Computed values

r²SCAN predicts that InMg2NaSeS3 [Cm] has a formation enthalpy of -1.32 eV per atom.
HSE06 gives 4H-silicon carbide (remark: doubtful: it includes the strain energy of another functional's geometry) a formation enthalpy of -0.31 eV per atom. Experiment gives it a formation enthalpy of -66.6 kJ/mol (4H).
HSE06 gives Zn2AuLa [R3m] (remark: doubtful: it includes the strain energy of another functional's geometry) a formation enthalpy of -0.46 eV per atom.
PET-MAD-S 1.6 (machine-learned potential) predicts that BeCN2 [I-42d] has a formation enthalpy of -0.57 eV per atom.